CaBi2O4 (C2/m) / r2SCAN+rVV10 and r2SCAN / Fröhlich coupling constant α for electrons 2.05 / electron polaron stabilization energy 111 meV / electron polaron effective mass 0.77 m0 / Fröhlich coupling constant α for holes 5.07 / hole polaron binding energy 288 meV / mean polar LO phonon energy 52 meV